Calculated properties

[r²SCAN+rVV10] Cu2Ni6O7(OH)2 (C2/m): ρ_calc = 6.29 g/cc, E_hull (compound itself excluded from the hull) = 24 meV per atom, atomisation energy per atom = 4.66 eV per atom
[r2SCAN] CaNiSn (P2₁3, No. 198): total magnetic moment per atom = 0.0 μ_B/atom
[r²SCAN+U] NaMn4O5 (Cm): total magnetic moment per atom = 0.0 μ_B/atom
[r²SCAN+U] Li₂MnFeO₄ (P2/m, No. 10): ρ_calc = 4.28 g/cc, E_hull (compound itself excluded from the hull) = 45 meV per atom
[r2SCAN] LuCoZnGa₄ (P4/mmm, No. 123): volume per atom = 16 A^3/atom
[r2SCAN] BaZnSe₂ (P3₁21, No. 152): total magnetic moment per atom = 0.0 μ_B/atom
[r²SCAN+rVV10] KLi₂CuS₂ (I4mm, No. 107): ρ_calc = 2.40 g/cc, E_hull (compound itself excluded from the hull) = 65 meV per atom, atomisation energy per atom = 3.53 eV per atom
[r2SCAN] sulvanite-type copper tantalum telluride: formation energy = -0.3 eV per atom
[r2SCAN] Fe₂GeO₅ (I4₁/amd, No. 141): largest atom-resolved magnetic moment = 3.92 μ_B, volume magnetization μ0M = 0.00 T, energy advantage of parallel spin alignment over the best alternative arrangement = -89 meV per magnetic atom
[r2SCAN] NaVF₃ (Pnma, No. 62): formation energy = -3.0 eV per atom
[r²SCAN+rVV10] Cs₂HgZnF₆ (Fm3̄m, No. 225): volume per atom = 17 A^3/atom
[r2SCAN] Sr3La2Mn2O9 (I4mm): volume per atom = 14 A^3/atom